DFT results

With DFT (r2SCAN), we obtain for Cd3SSe2 (space group Cc) a unit-cell parameter a of 7.405 angstrom, a b of 12.83 angstrom, a cell length c of 7.402 angstrom, a ρ of 5.281 g/cc, an avg. NN distance rNN of 2.584 angstrom and a conventional-cell β of 109.4 deg.

With DFT (r2SCAN), we obtain for yttrium oxyselenide (space group P-3m1) a unit-cell parameter a of 3.832 angstrom, a cell length c of 6.805 angstrom, a ρ of 5.540 g/cc, an avg. NN distance rNN of 2.415 angstrom, a shortest center-to-vertex distance in the O coordination polyhedron of 2.276 angstrom and a maximum first-shell bond length around oxygen of 2.284 angstrom.

Measurements on BaBiO3 (orthorhombic) find a density of 7.88 g/cm³. With DFT-PBEsol, we obtain for BaBiO3 (space group P-1) a unit-cell parameter a of 6.115 angstrom, a b of 6.117 angstrom, a cell length c of 6.145 angstrom, a ρ of 8.002 g/cc, an avg. NN distance rNN of 2.255 angstrom and a mean Bi–neighbor distance (6 nearest neighbors) of 2.212 angstrom.

Calculations on InN4Sc3 (space group Cmmm) (+4.5% isotropic strain within the (001) plane) with DFT (r2SCAN) yield a unit-cell parameter a of 6.692 angstrom, a b of 9.543 angstrom, a cell length c of 3.165 angstrom, a ρ of 5.024 g/cc, an avg. NN distance rNN of 2.295 angstrom and a shortest center-to-vertex distance in the N coordination polyhedron of 2.271 angstrom.

With DFT-PBEsol, we obtain for VTiCN (space group P2/m) a unit-cell parameter a of 5.104 angstrom, a b of 2.946 angstrom, a cell length c of 5.105 angstrom, a ρ of 5.731 g/cc, an avg. NN distance rNN of 2.072 angstrom and a conventional-cell β of 109.6 deg.

Experiment gives BiVO4 (I41/a) a = 5.147, c = 11.722 Å (tetragonal scheelite type). Experiment gives BiVO4 (pucherite, Pbcn) a density of 6.63 g/cm³ (calculated from unit cell, X-ray). With DFT (r2SCAN), we obtain for tetragonal scheelite bismuth vanadium tetraoxide a unit-cell parameter a of 5.121 angstrom, a cell length c of 11.62 angstrom, a ρ of 7.059 g/cc, an avg. NN distance rNN of 1.841 angstrom, a shortest center-to-vertex distance in the Bi coordination polyhedron of 2.430 angstrom and a maximum first-shell bond length around bismuth of 2.474 angstrom.

With DFT (r2SCAN), we obtain for CuSiSr2 (space group Amm2) a unit-cell parameter a of 4.393 angstrom, a b of 4.848 angstrom, a cell length c of 10.56 angstrom, a ρ of 3.938 g/cc and an avg. NN distance rNN of 2.746 angstrom.

Calculations on Au2Ba4OS7Sr (space group Cm) with hybrid DFT (HSE06) yield a unit-cell parameter a of 12.76 angstrom, a b of 9.644 angstrom, a cell length c of 8.111 angstrom, a ρ of 5.310 g/cc, an avg. NN distance rNN of 2.500 angstrom and a conventional-cell β of 127.2 deg.

With DFT (r2SCAN), we obtain for Rb4SeTe (space group R-3m) a unit-cell parameter a of 5.875 angstrom, a cell length c of 28.77 angstrom, a ρ of 3.177 g/cc and an avg. NN distance rNN of 3.529 angstrom.

With DFT (r2SCAN), we obtain for Be2Cd3STe4 (space group Imm2) (at p = 4 GPa) a unit-cell parameter a of 4.126 angstrom, a b of 20.76 angstrom, a cell length c of 5.979 angstrom, a ρ of 5.821 g/cc, an avg. NN distance rNN of 2.396 angstrom and a shortest center-to-vertex distance in the Cd coordination polyhedron of 2.552 angstrom.

With DFT-PBEsol, we obtain for BC2Mg2 (space group I4/mmm) a unit-cell parameter a of 3.234 angstrom, a cell length c of 10.93 angstrom, a ρ of 2.425 g/cc and an avg. NN distance rNN of 1.772 angstrom.

With DFT (r2SCAN), we obtain for AlB2GaIn2N6 (space group P1) a unit-cell parameter a of 5.238 angstrom, a b of 5.302 angstrom, a cell length c of 5.564 angstrom, a ρ of 5.360 g/cc, an avg. NN distance rNN of 1.633 angstrom and a shortest center-to-vertex distance in the Al coordination polyhedron of 1.829 angstrom.

With DFT (r2SCAN), we obtain for Cu2In2MgS5 (space group Cm) (+4.5% isotropic strain within the (010) plane) a unit-cell parameter a of 21.42 angstrom, a b of 3.832 angstrom, a cell length c of 5.758 angstrom, a ρ of 3.948 g/cc, an avg. NN distance rNN of 2.408 angstrom and a shortest center-to-vertex distance in the In coordination polyhedron of 2.494 angstrom.

Calculations on Al3InP3Sb (space group Pmm2) with hybrid DFT (HSE06) yield a unit-cell parameter a of 4.064 angstrom, a b of 4.065 angstrom, a cell length c of 11.50 angstrom, a ρ of 3.588 g/cc, an avg. NN distance rNN of 2.449 angstrom and a shortest center-to-vertex distance in the Sb coordination polyhedron of 2.607 angstrom.

Calculations on AcKSe2 (space group R-3m) with DFT (r2SCAN) yield a unit-cell parameter a of 4.576 angstrom, a cell length c of 22.95 angstrom, a ρ of 5.076 g/cc, an avg. NN distance rNN of 3.200 angstrom, a shortest center-to-vertex distance in the K coordination polyhedron of 3.401 angstrom and a maximum first-shell bond length around potassium of 3.401 angstrom.

In the lab, Ba2SnO4 (I4/mmm) shows a density of 6.4 g/cm³ (nanostructure, experimental, nanocrystalline powder, hydrostatic in toluene). In the lab, unstrained Ba2SnO4 (I4/mmm) shows a = 4.13, c = 13.27 Å. Calculations on Ruddlesden-Popper Ba2SnO4 (space group I4/mmm) (+1% uniaxial strain along [001]) with hybrid DFT (HSE06) yield a unit-cell parameter a of 4.143 angstrom, a cell length c of 13.39 angstrom, a ρ of 6.606 g/cc, an avg. NN distance rNN of 2.243 angstrom, a shortest center-to-vertex distance in the O coordination polyhedron of 2.071 angstrom and a maximum first-shell bond length around oxygen of 2.072 angstrom.

Calculations on AlN2Sc (space group R3m) (+2% isotropic strain within the (0001) plane) with DFT (r2SCAN) yield a unit-cell parameter a of 3.324 angstrom, a cell length c of 16.07 angstrom, a ρ of 3.238 g/cc, an avg. NN distance rNN of 1.960 angstrom, a shortest center-to-vertex distance in the N coordination polyhedron of 1.887 angstrom and a maximum first-shell bond length around nitrogen of 2.139 angstrom.

Experiment gives unstrained Al2O3 (hexagonal, R-3c) a density of 3.99 g/cm³ (298 K). With DFT (r2SCAN), we obtain for aluminum(III) oxide (space group R3m) (+3% isotropic strain within the (0001) plane) a unit-cell parameter a of 3.092 angstrom, a cell length c of 17.05 angstrom, a ρ of 3.596 g/cc, an avg. NN distance rNN of 1.882 angstrom, a shortest center-to-vertex distance in the Al coordination polyhedron of 1.786 angstrom and a maximum first-shell bond length around aluminum of 2.023 angstrom.

With DFT (r2SCAN), we obtain for CdGaZr4 (space group I422) a unit-cell parameter a of 6.968 angstrom, a cell length c of 5.292 angstrom, a ρ of 7.070 g/cc, an avg. NN distance rNN of 2.848 angstrom and a mean Cd–neighbor distance (2 nearest neighbors) of 2.646 angstrom.

When SiO2 (α-tridymite) is measured, the density is 2.27 g/cm³ (298 K). Calculations on SiO2 (space group Ibam) with DFT (r2SCAN) yield a unit-cell parameter a of 4.849 angstrom, a b of 10.77 angstrom, a cell length c of 8.929 angstrom, a ρ of 2.568 g/cc, an avg. NN distance rNN of 1.609 angstrom and a mean Si–neighbor distance (4 nearest neighbors) of 1.612 angstrom.

With DFT (r2SCAN), we obtain for SSeSr2 (space group P4/mmm) a unit-cell parameter a of 4.360 angstrom, a cell length c of 6.167 angstrom, a ρ of 4.055 g/cc, an avg. NN distance rNN of 3.083 angstrom and a minimum Sr–neighbor distance d_min of 3.083 angstrom.

Calculations on AlGaN3Sc (space group I4mm) (-1.6% uniaxial deformation along [001]) with DFT (r2SCAN) yield a unit-cell parameter a of 3.072 angstrom, a cell length c of 12.45 angstrom, a ρ of 5.193 g/cc, an avg. NN distance rNN of 2.005 angstrom, a shortest center-to-vertex distance in the Ga coordination polyhedron of 1.979 angstrom and a ⟨ε⊥⟩ of 0.539 %.

Calculations on C4GeSi4Sn (space group I-4) (-0.75% uniaxial deformation along [001]) with DFT (r2SCAN) yield a unit-cell parameter a of 7.444 angstrom, a cell length c of 4.720 angstrom, a ρ of 4.466 g/cc, an avg. NN distance rNN of 1.982 angstrom, a shortest center-to-vertex distance in the Si coordination polyhedron of 1.916 angstrom and a maximum first-shell bond length around silicon of 1.933 angstrom.

Calculations on Al2B3N5 (space group Imm2) (at p = 3 GPa) with DFT (r2SCAN) yield a unit-cell parameter a of 2.749 angstrom, a b of 13.68 angstrom, a cell length c of 3.989 angstrom, a ρ of 3.464 g/cc, an avg. NN distance rNN of 1.633 angstrom and a shortest center-to-vertex distance in the N coordination polyhedron of 1.575 angstrom.